Simulation summary

At the DFT-HSE06 level, NaGaSb<sub>4</sub> (Pnma, #62) shows a theoretical smallest direct band-gap energy E<sub>g</sub>,dir of 0.72 eV. At the TASK level, MoS<sub>3</sub> (Ama2, #40) shows a theoretical E<sub>g</sub>,dir^TASK − E<sub>g</sub>,fund^TASK of 0.01 eV. At the r2SCAN+rVV10 level, NbTeOF7 (Cm) shows a mass density of 3.96 g cm⁻³, a signed distance to the hull of all other phases (positive above) of 31 meV atom⁻¹ and a cohesive energy of 4.58 eV atom⁻¹. At the r2SCAN+U level, CaFeSn(PO<sub>4</sub>)<sub>3</sub> (R3c, #161) shows a maximum local magnetic moment of 4.05 μ_B, a μ_0M_s of 0.00 T and an energy advantage of parallel spin alignment over the best alternative arrangement of -17 meV per magnetic atom.